[DFT (r2SCAN)] MnPb3S2Te2 (space group R-3m, #166): magnetization M = 0.62 μ_B/atom